Formula	Space group	System	Theory	Smallest ħω of the three localized N modes in a rigid host lattice [meV]	N LVM energy (middle of 3 modes, fixed host) [meV]	Vibrational quantum hν of N in a rigid host (stiffest of three modes) [meV]
V2AlC (vanadium aluminum carbide)	P63/mmc, #194	one N atom captured by the V monovacancy, nitrogen with 3 Al and 2 V in its coordination shell	DFT-r2SCAN	60	75	79
Ag (silver)	Fm-3m, #225	N–vacancy complex, nitrogen with 5 Ag in its first coordination shell	DFT-r2SCAN	25	50	50